Simulation summary

Calculations on triclinic V<sub>3</sub>Fe<sub>2</sub>P<sub>6</sub>O<sub>24</sub>Te in P1, No. 1 with r2SCAN+U yield a largest spin moment within a sphere of 3.53 μB. With r²SCAN, we obtain for hexagonal Co<sub>12</sub>Hf<sub>2</sub>B<sub>7</sub> in P-6, No. 174 a largest spin moment within a sphere of 0.91 μB. With r²SCAN, we obtain for tetragonal In<sub>5</sub>Ti<sub>2</sub> in P4/mbm, No. 127 a largest spin moment within a sphere of 0.81 μB, a mean spin splitting in the top 1 eV of filled states of 0.040 eV, a mean spin splitting in the bottom 1 eV of empty states of 0.042 eV, a largest spin polarisation of a current of 11 % and a best other order less best altermagnet of 5.5 meV per magnetic atom. With r2SCAN+U+rVV10, we obtain for monoclinic CuPbKBr<sub>5</sub> in C2/c, No. 15 a largest spin moment within a sphere of 0.46 μB. With r²SCAN, we obtain for MoCr2Pd9 in P4/mmm a largest spin moment within a sphere of 3.46 μB. With r2SCAN+rVV10, we obtain for VSiTe in P4/nmm a largest spin moment within a sphere of 0.97 μB. With r²SCAN, we obtain for orthorhombic Ga<sub>5</sub>Co<sub>6</sub>Ge in Cmmm, No. 65 a largest spin moment within a sphere of 0.82 μB. With r2SCAN+rVV10, we obtain for Rb3Pb2USe6 in C2/m a largest spin moment within a sphere of 1.36 μB.